Computed values

Crystal; Theory; D value [MHz]; Transverse zero-field splitting E [MHz]
3C-SiC:NV⁻ (Ge cap, Sn side, Sn back, strain (0, +2, +2)%); PBE spin-spin tensor; 1672; 23.8